First-principles data

Calculations on SnCdLiNaTe4 (I-4) with DD-r2SCANH yield a calculated band gap Eg of 2.56 eV.

With SevenNet-l3i5 (machine-learned potential), we obtain for Zr3TiN (Pm-3m) (remark: without LO-TO splitting) a highest Γ-point phonon frequency of 414 cm-1.

With PBEsol, we obtain for 2H-copper(I) aluminate (P63/mmc) (uniaxial strain ∥ [1-100]: -1.5%) an elastic strain energy of 2.245 meV/atom and a uniaxial normal stress (compression negative) of -4.235 GPa.

Calculations on VS2 (R-3m) (+0.8% biaxial strain in the (0001) plane) with LDA (VWN) yield a magnetization M of 0.00 Bohr magnetons per atom.

With PBEsol, we obtain for GaB3N3As (R3m) a lowest optical phonon frequency at Γ (imaginary shown as negative) of 91.75 cm-1.

Calculations on Ru2V (Immm) (+0.8% isotropic strain within the (100) plane) with rev-vdW-DF2 yield a calculated band gap Eg of 0.00 eV.

Calculations on Al2In3As2NP2 (Cm) with HSE06 yield a calculated band gap Eg of 0.35 eV.

Calculations on NaH2I (Pmmn) with HLE16 (remark: doubtful) yield an orientationally averaged effective hole mass (harmonic average) of 2.034 mₑ.

Calculations on MnVCs2F6 (Fm-3m) (with the lattice vectors of Rb2VMnF6) with r2SCAN (remark: without LO-TO splitting) yield a highest Γ-point phonon frequency of 487 cm-1.

With HSE06, we obtain for Y2C (yttrium hypocarbide) (Cmcm) a density of states N(E) averaged over approximately EF ± 0.2 eV of 0.458 states/eV per atom.

With PBEsol, we obtain for ZnAuCsSe2 (Cmme) (+3.38% shear, axes [001] and [100]) (remark: without LO-TO splitting) a highest Γ-point phonon frequency of 230 cm-1.

Calculations on FeRbSe2 (I-4m2) with OFR2 (remark: not the ground state) yield a magnetization M of 0.64 Bohr magnetons per atom.

Calculations on Ru5Ge (P2/m) with r2SCAN yield a density of states N(E) averaged over approximately EF ± 0.4 eV of 1.022 states/eV per atom and a highest Gamma-point phonon wavenumber of the calculated cell of 246.3 cm-1.

Calculations on MnZn2I6 (P-31m) with HSE06 yield a max. atomic spin moment ms of 4.527 μ_B.

Calculations on ZnHg4SeTe4 (R3m) with HSE06 yield a calculated band gap Eg of 0.00 eV.

With M06-SX, we obtain for InLaSe2 (R-3m) a calculated smallest direct gap of 2.165 eV.